Computed values

Crystal, Space group, Method, Remark, Electronic density of states near the Fermi level (within about 0.2 eV) [states/eV per atom]
tetragonal Zn2Ag5Mg, "I4/mmm, tetragonal", LDA (VWN), "doubtful: the k-mesh, or the interpolation on it, may be too coarse", 0.304